DFT results

r²SCAN run on Au2CaSrP2 (space group P-3m1, No. 164) finished: enthalpy of formation = -1.03 eV/atom
r²SCAN run on AlTiHf2C4 (space group Pmmm, No. 47) finished: enthalpy of formation = -0.60 eV/atom
MACE-MPA-0+D3(BJ) (machine-learned potential) run on ordered Cd0.8Hg0.2Se (space group R3m, No. 160) finished: enthalpy of formation = -0.50 eV/atom
r2SCAN+SOC run on Mg4CdS2Se3 (space group Imm2, No. 44) (remark: doubtful: it includes the strain energy of another functional's geometry) finished: enthalpy of formation = -1.39 eV/atom
PBEsol run on BeLi2Si (space group F-43m, No. 216) finished: enthalpy of formation = -0.18 eV/atom
r²SCAN run on Y2C (space group P63/mmc, No. 194) finished: enthalpy of formation = -0.45 eV/atom
LDA run on post-perovskite RuCaO3 (remark: doubtful: it includes the strain energy of another functional's geometry) finished: enthalpy of formation = -2.18 eV/atom
r2SCAN+rVV10 run on Cu4Ra2AsP3 (space group Amm2, No. 38) finished: enthalpy of formation = -0.57 eV/atom
mBEEF run on ZnZr2C (space group P63/mmc, No. 194) (remark: doubtful: it includes the strain energy of another functional's geometry) finished: enthalpy of formation = -0.59 eV/atom
PBEsol run on Rh5Zn (space group P4/mmm) finished: enthalpy of formation = -0.08 eV/atom
r²SCAN run on AuAg3Li4S4 (space group C2/m, No. 12) finished: enthalpy of formation = -0.84 eV/atom
PBEsol run on TlScSSe (space group P-6m2, No. 187) finished: enthalpy of formation = -1.33 eV/atom